First-principles data

Compound & System & Functional & Remark & Result \\
\hline
silicon monovacancy on the mixed silicon–titanium termination of FeB-type TiSi(110) & ideal cut & RPBE & the same calculation in r2SCAN missed its lab check on pure metals' adatoms; a lower path may exist; uses lower magnetic states in which it wasn't relaxed; another, rearranged cut of this plane is lower; this ideal face wouldn't be stable in equilibrium; the path runs obliquely to this direction & migration barrier (along [001]) 1.53 eV; activation energy of diffusion, formation plus migration (along [001], stoichiometric crystal at 300 °C) 3.15 eV; migration barrier (across [001]) 1.53 eV; activation energy of diffusion, formation plus migration (across [001], stoichiometric crystal at 300 °C) 3.15 eV \\
amorphous Si3N4 with 4.3 NH2 and 4.3 NH per nm² & band of the Si-N stretch of NH bonded to two Si (mixed with the rock of NH2 bonded to Si; bend of NH bonded to two Si; one mode per cell), 1.2 nm² cell & DFT (PBEsol) & not checked against measurements; one small patch, and a learned potential made the glass; less sure, as it couples to atoms that were held & infrared intensity (per cell, field normal to the surface) 0.1 km/mol \\
homogeneous gas reaction MoOF$_4$ + BH$_3$ → MoH(BH$_2$O)F$_4$ (addition route) & - & ωB97M-V//ωB97X-D3(BJ) & not checked against measurements & transition-state enthalpy at 298 K (relative to the separated reactants, singlet path, step 2 of 2) 25.8 kJ/mol \\
fluorinated monoclinic-phase ZrO$_2$(001), 7.5 bridging F per nm², after adsorbing 0.9 HF per nm² & 1.07 nm² cell & r2SCAN+rVV10 & - & mean Bader charge before the modification (surface O bonded to 1 H of the added atoms) -1.19 e; mean Bader charge after the modification (surface O bonded to 1 H of the added atoms) -1.26 e; mean length of the intact back bonds to Zr before the modification (surface O bonded to 1 H of the added atoms) 1.951 Å; mean length of the intact back bonds to Zr after the modification (surface O bonded to 1 H of the added atoms) 2.120 Å \\